R-3c Al2O3(0001) on Imm2 SrSi6N8(010)
functional: r2SCAN+rVV10
work of separation: 2.32 J/m²
shortest distance across: 1.60 Å
interface dipole: -0.86 eV